DFT results

TiSi2 (space group Cmcm), Hf migration by the vacancy mechanism, on Ti's site, paired with a vacancy of Ti, axes a < c < b, rich limits set by the pure elements or spontaneous vacancies, ignoring other compounds
functional: optB86b-vdW on r²SCAN geometries
remark: the same calculation in r2SCAN missed its lab check; diffusion in real samples may be far faster
diffusion activation energy at the equilibrium vacancy concentration under Ti-rich conditions: 8.10 eV
diffusion activation energy at the equilibrium vacancy concentration under Si-rich conditions: 6.40 eV

Mo-Al compound Mo3Al (space group Pm-3n), germanium diffusion by exchange with a vacancy, starting pair Ge_Mo–V_Mo, lowest pair with Ge at Al's site, elemental or spontaneous-vacancy rich limits, no competing compounds
functional: PBEsol on r²SCAN geometries
remark: the same calculation in r2SCAN missed its lab check; an upper bound; diffusion in real samples may be far faster
diffusion activation energy at the equilibrium vacancy concentration under Mo-rich conditions: 5.10 eV
diffusion activation energy at the equilibrium vacancy concentration under Al-rich conditions: 4.78 eV

Ag (space group Fm-3m), sodium diffusion by exchange with a vacancy, replacing silver, with a silver-site vacancy as its partner
functional: PBEsol on r²SCAN geometries
remark: the same calculation in r2SCAN missed its lab check on differences between solutes
activation energy for diffusion including vacancy formation, thermal equilibrium vacancies: 1.55 eV
activation energy of diffusion at a fixed vacancy concentration: 0.56 eV

Ru-Al compound Ru2Al3 (space group I4/mmm), sodium diffusion by exchange with a vacancy, Ru sublattice, paired with V_Ru, rich limits at the elemental references or the onset of spontaneous vacancy formation, other compounds not considered
functional: RPBE on r²SCAN geometries
remark: the same calculation in r2SCAN missed its lab check; an upper bound; diffusion in real samples may be far faster
diffusion activation energy at the equilibrium vacancy concentration under Ru-rich conditions: 4.75 eV
diffusion activation energy at the equilibrium vacancy concentration under Al-rich conditions: 3.06 eV

TaC (space group Fm-3m), Y migration by the vacancy mechanism, on Ta's site, paired with a vacancy of Ta, rich limits set by the pure elements or spontaneous vacancies, ignoring other compounds
functional: PBEsol on r²SCAN geometries
remark: the same calculation in r2SCAN missed its lab check; diffusion in real samples may be far faster
diffusion activation energy at the equilibrium vacancy concentration under Ta-rich conditions: 8.93 eV
diffusion activation energy at the equilibrium vacancy concentration under C-rich conditions: 8.50 eV

HfN (hafnium nitride) (space group Fm-3m), vanadium diffusion by exchange with a vacancy, Hf sublattice, paired with V_Hf, rich limits at the elemental references or the onset of spontaneous vacancy formation, other compounds not considered
functional: RPBE on r²SCAN geometries
remark: the same calculation in r2SCAN missed its lab check; diffusion in real samples may be far faster
diffusion activation energy at the equilibrium vacancy concentration under Hf-rich conditions: 4.16 eV
diffusion activation energy at the equilibrium vacancy concentration under N-rich conditions: 3.39 eV

VN (vanadium nitride) (space group P-6m2), bismuth diffusion by exchange with a vacancy, substitutional on the V site, paired with a V vacancy, chemical potentials limited by the elemental phases or spontaneous vacancy formation, competing compounds neglected
functional: optB86b-vdW on r²SCAN geometries
remark: the same calculation in r2SCAN missed its lab check; a structure wasn't relaxed in its final electronic state; diffusion in real samples may be far faster
diffusion activation energy at the equilibrium vacancy concentration under V-rich conditions: 6.64 eV
diffusion activation energy at the equilibrium vacancy concentration under N-rich conditions: 3.90 eV

TaN (tantalum nitride) (space group P-6m2), yttrium diffusion by exchange with a vacancy, Ta sublattice, paired with V_Ta, rich limits at the elemental references or the onset of spontaneous vacancy formation, other compounds not considered
functional: DFT-r2SCAN
remark: this method missed its lab check; diffusion in real samples may be far faster
diffusion activation energy at the equilibrium vacancy concentration under Ta-rich conditions: 6.61 eV
diffusion activation energy at the equilibrium vacancy concentration under N-rich conditions: 3.96 eV